Calculated properties

We ran r²SCAN on LiPd6Pb [P63/mmc] and found that its shear modulus is 22 GPa and its Young's modulus is 62 GPa.

We ran r²SCAN on Cs8Zr3Ti11GeTaAsO35 [P1] and found that its formation energy is -3.0 eV/atom.

When Ti30LuC31 [R-3] is calculated with r²SCAN, the shear modulus is 185 GPa and the Young's modulus is 447 GPa.

We ran HSEsol on Zn2Mg4As3N9 [Cmc21] and found that its computed least direct gap is 3.93 eV, its computed band gap with spin-orbit coupling is 3.79 eV, its density is 4.62 g/cm³ and its energy above competing phases is 1 meV/atom.